Simulation summary

crystal; case; theory; remark; H-Cl distance at the transition state (a bond that the reaction forms) [Å]; O-H distance at the transition state (a bond that the reaction breaks) [Å]; Zr-Cl distance at the transition state (a bond that the reaction breaks) [Å]; lower bound on the transition state's imaginary frequency [cm-1]
hydroxylated α-Al2O3(0001) with 15.3 bridging OH/nm²; "reaction O-H* + (O)2ZrCl2* → (O)3ZrCl* + HCl (later ligand exchange; following O-H* + ZrCl4 → O-ZrCl3* + HCl and then O-H* + O-ZrCl3* → (O)2ZrCl2* + HCl; the grafted Zr is bonded to two O and one OH of the surface), slab model with a 1.37 nm² lateral cell"; r2SCAN+rVV10; "other bonds change too; the saddle covers only part of the step"; 1.32; 1.91; 2.97; 369